DFT results

| Compound | Symmetry | Case | Method | Remark | Result | measured |
|---|---|---|---|---|---|---|
| Se6SnZr2 | P-31m, No. 162 | - | PET-OMat-S+D3(BJ) (machine-learned potential) | - | c44 14.41 GPa; ν (Hill average) 0.261 | - |
| HfMn2Zn3 | P4/mmm | on the lattice of HfTi2Zn3 | PET-OMat-S (machine-learned potential) | - | c44 66.44 GPa; ν (Hill average) 0.310 | - |
| GeZr5 | P-62m, No. 189 | - | MACE-MPA-0 (machine-learned potential) | - | c44 42.67 GPa; ν (Hill average) 0.415; longitudinal sound speed in the polycrystalline material 4.413 km s⁻¹; transverse wave speed cT in a polycrystalline solid 1.682 km s⁻¹; θD^el 204.3 K | - |
| CdGa3Ni4 | R-3m, No. 166 | - | MACE-MPA-0 (machine-learned potential) | - | c44 29.54 GPa; ν (Hill average) 0.395; longitudinal sound speed in the polycrystalline material 4.397 km s⁻¹; transverse wave speed cT in a polycrystalline solid 1.829 km s⁻¹; θD^el 260.6 K | - |
| CCoY | P42/mmc, No. 131 | - | HSE12s | doubtful | c44 43.00 GPa; ν (Hill average) 0.288; longitudinal sound speed in the polycrystalline material 6.081 km s⁻¹; transverse wave speed cT in a polycrystalline solid 3.317 km s⁻¹; θD^el 436.6 K | - |
| B6ScV2 | P6/mmm, No. 191 | P6/mmm ordering, 42% unlike pairs | PET-OMat-S (machine-learned potential) | - | c44 227.2 GPa; highest Γ-point phonon frequency of the simulation cell 913.9 cm⁻¹; ΔE relative to the P6/mmm ordered structure (50% unlike pairs) -12.39 meV/atom; ν (Hill average) 0.137; longitudinal sound speed in the polycrystalline material 10.83 km s⁻¹; transverse wave speed cT in a polycrystalline solid 7.025 km s⁻¹ | - |
| Ga2Ir3V | P4/mmm, No. 123 | under an applied pressure of 5 GPa | SevenNet-l3i5 (machine-learned potential) | - | c44 35.10 GPa; ν (Hill average) 0.415; longitudinal sound speed in the polycrystalline material 4.594 km s⁻¹; transverse wave speed cT in a polycrystalline solid 1.753 km s⁻¹; θD^el 245.2 K | - |
| Cu9FeTi2 | P4/mmm, No. 123 | using the Ti2FeNi9 cell parameters | EAM (force field) | - | c44 98.00 GPa; ν (Hill average) 0.330; longitudinal sound speed in the polycrystalline material 5.138 km s⁻¹; transverse wave speed cT in a polycrystalline solid 2.588 km s⁻¹; θD^el 379.4 K | - |
| Li5PTe | P4/mmm, No. 123 | - | MACE-MPA-0 (machine-learned potential) | - | c44 42.75 GPa; ν (Hill average) 0.224; longitudinal sound speed in the polycrystalline material 5.362 km s⁻¹; transverse wave speed cT in a polycrystalline solid 3.199 km s⁻¹; θD^el 407.3 K | - |
| HgPb2SeTe2 | I4/mmm, No. 139 | - | PET-OMat-S (machine-learned potential) | - | c44 11.84 GPa; ν (Hill average) 0.277; longitudinal sound speed in the polycrystalline material 2.619 km s⁻¹; transverse wave speed cT in a polycrystalline solid 1.455 km s⁻¹; θD^el 150.8 K | - |
| Cr2HfV5 | I4/mmm, No. 139 | - | SevenNet-l3i5 (machine-learned potential) | - | c44 30.59 GPa; ν (Hill average) 0.405; longitudinal sound speed in the polycrystalline material 5.311 km s⁻¹; transverse wave speed cT in a polycrystalline solid 2.121 km s⁻¹; θD^el 297.0 K | - |
| Mo2W5 | R-3m | - | EAM (force field) | - | c44 149.2 GPa; ν (Hill average) 0.285; longitudinal sound speed in the polycrystalline material 5.438 km s⁻¹; transverse wave speed cT in a polycrystalline solid 2.982 km s⁻¹; θD^el 393.7 K | - |
| C5MoSi2Ti2 | P3m1, No. 156 | P3m1 ordering, 12% unlike pairs | PET-MAD-S 1.6 (machine-learned potential) | - | c44 69.45 GPa; highest Γ-point phonon frequency of the simulation cell 831.3 cm⁻¹; ΔE relative to the P3m1 ordered structure (25% unlike pairs) -1.785 meV/atom; ν (Hill average) 0.299; longitudinal sound speed in the polycrystalline material 8.355 km s⁻¹; transverse wave speed cT in a polycrystalline solid 4.470 km s⁻¹ | - |
| Al10TaW | P312, No. 149 | - | EAM (force field) | - | c44 13.78 GPa; ν (Hill average) 0.375; longitudinal sound speed in the polycrystalline material 4.270 km s⁻¹; transverse wave speed cT in a polycrystalline solid 1.907 km s⁻¹; θD^el 249.9 K | - |
| Al4As5In2P | P3m1, No. 156 | - | PET-MAD-S 1.6 (machine-learned potential) | - | c44 28.87 GPa; ν (Hill average) 0.274; Vickers hardness (empirical model) 5.273 GPa; longitudinal sound speed in the polycrystalline material 5.142 km s⁻¹; transverse wave speed cT in a polycrystalline solid 2.870 km s⁻¹; θD^el 328.6 K | - |
| body-centered cubic strontium | - | - | DFT-PBEsol | - | c44 15.25 GPa; ν (Hill average) 0.261 | Sr (Fm-3m): Poisson's ratio 0.284 |
| W2RuCo2Si4 | P3m1 | - | PET-OMat-S (machine-learned potential) | - | c44 67.68 GPa; ν (Hill average) 0.329; longitudinal sound speed in the polycrystalline material 5.693 km s⁻¹; transverse wave speed cT in a polycrystalline solid 2.874 km s⁻¹; θD^el 391.4 K | - |
| TaMn2Ga | P4/mmm | - | PET-OMat-S (machine-learned potential) | - | c44 122.0 GPa; ν (Hill average) 0.282; longitudinal sound speed in the polycrystalline material 5.231 km s⁻¹; transverse wave speed cT in a polycrystalline solid 2.882 km s⁻¹; θD^el 400.5 K | - |
| MnNi5P | P4/mmm, No. 123 | - | MACE-MPA-0 (machine-learned potential) | - | c44 95.76 GPa; ν (Hill average) 0.305; longitudinal sound speed in the polycrystalline material 6.188 km s⁻¹; transverse wave speed cT in a polycrystalline solid 3.276 km s⁻¹; θD^el 480.2 K | - |
| Cd2Te3Zn | P3m1, No. 156 | - | MACE-MPA-0 (machine-learned potential) | - | c44 11.42 GPa; ν (Hill average) 0.335; longitudinal sound speed in the polycrystalline material 3.178 km s⁻¹; transverse wave speed cT in a polycrystalline solid 1.582 km s⁻¹; θD^el 162.5 K | - |
| Co3Ag4Cu5 | P3m1 | - | SevenNet-0 (machine-learned potential) | - | c44 25.35 GPa; ν (Hill average) 0.364; longitudinal sound speed in the polycrystalline material 4.140 km s⁻¹; transverse wave speed cT in a polycrystalline solid 1.917 km s⁻¹; θD^el 267.3 K | - |
| BaGa2HfO6 | P4/mmm, No. 123 | - | MACE-MPA-0 (machine-learned potential) | - | c44 71.33 GPa; ν (Hill average) 0.303; longitudinal sound speed in the polycrystalline material 5.819 km s⁻¹; transverse wave speed cT in a polycrystalline solid 3.096 km s⁻¹; θD^el 453.3 K | - |
| Mg2TiCd | P4/mmm | - | MACE-MPA-0 (machine-learned potential) | - | c44 51.58 GPa; ν (Hill average) 0.268 | - |
| AsCdInTe | R3m, No. 160 | - | SG4 | - | c44 15.52 GPa; ν (Hill average) 0.329; longitudinal sound speed in the polycrystalline material 3.534 km s⁻¹; transverse wave speed cT in a polycrystalline solid 1.785 km s⁻¹; θD^el 189.6 K | - |
| Ga5PtRu4 | P4/mmm, No. 123 | - | PET-MAD-S 1.6 (machine-learned potential) | - | c44 72.01 GPa; ν (Hill average) 0.328; longitudinal sound speed in the polycrystalline material 4.969 km s⁻¹; transverse wave speed cT in a polycrystalline solid 2.515 km s⁻¹; θD^el 350.8 K | - |
| Al6FeGe2 | P-62m, No. 189 | - | MACE-MPA-0 (machine-learned potential) | - | c44 25.70 GPa; ν (Hill average) 0.373; longitudinal sound speed in the polycrystalline material 5.237 km s⁻¹; transverse wave speed cT in a polycrystalline solid 2.358 km s⁻¹; θD^el 315.0 K | - |
| AgCaCoSi2 | I-4m2, No. 119 | - | SevenNet-0 (machine-learned potential) | - | c44 24.96 GPa; ν (Hill average) 0.367; longitudinal sound speed in the polycrystalline material 4.939 km s⁻¹; transverse wave speed cT in a polycrystalline solid 2.264 km s⁻¹; θD^el 293.1 K | - |
| Co5MgSc4 | P4/mmm, No. 123 | - | MACE-MPA-0 (machine-learned potential) | - | c44 46.16 GPa; ν (Hill average) 0.296; longitudinal sound speed in the polycrystalline material 5.730 km s⁻¹; transverse wave speed cT in a polycrystalline solid 3.086 km s⁻¹; θD^el 415.7 K | - |
| MgMnSi | P4/nmm, No. 129 | - | SevenNet-0 (machine-learned potential) | doubtful: it relaxed to a cell whose proportions differ from the given one's by over 8% | c44 7.02 GPa; ν (Hill average) 0.393; longitudinal sound speed in the polycrystalline material 5.112 km s⁻¹; transverse wave speed cT in a polycrystalline solid 2.145 km s⁻¹; θD^el 290.4 K | - |
| Pd3ScZn2 | P4/mmm, No. 123 | - | PET-OMat-S (machine-learned potential) | - | c44 49.90 GPa; ν (Hill average) 0.376 | - |
| Ba4IrS6 | R-3c, No. 167 | - | MACE-MPA-0 (machine-learned potential) | - | c44 18.74 GPa; ν (Hill average) 0.263; longitudinal sound speed in the polycrystalline material 3.531 km s⁻¹; transverse wave speed cT in a polycrystalline solid 2.003 km s⁻¹; θD^el 218.3 K | - |
| O6SrTeZr | P312, No. 149 | - | SevenNet-l3i5 (machine-learned potential) | - | c44 32.91 GPa; ν (Hill average) 0.299; longitudinal sound speed in the polycrystalline material 5.306 km s⁻¹; transverse wave speed cT in a polycrystalline solid 2.842 km s⁻¹; θD^el 380.0 K | - |